{"compound": "NiAs-type CrTe", "space_group": "P63/mmc", "method": "r²SCAN", "DOS at E_F [per eV per atom]": 0.37}
{"compound": "rhombohedral ZnInSbTe", "space_group": "R-3m, no. 166", "method": "r2SCAN+rVV10", "V/N [Å^3/atom]": 32}
{"compound": "Zr2PON", "space_group": "P63mc", "method": "r2SCAN+rVV10", "ΔE_f [eV/atom]": -2.3}
{"compound": "tetragonal ScZrN", "space_group": "P4/mmm, no. 123", "method": "r²SCAN", "net magnetization [μB/atom]": 0.0}